Formula; Case; Theory; Remark; E(B_i) − E(most stable B state there) [eV]
B diffusion along the coincidence interface of Mo(110) with Si-terminated 3C-SiC(111); matched at 6:5 surface cells, rotated by 19.5°, SiC strained by 2.3% and 0.2%; RPBE; "the same calculation in r2SCAN missed its lab check; an idealized interface; some host atoms leave their sites in the lowest form"; 0.00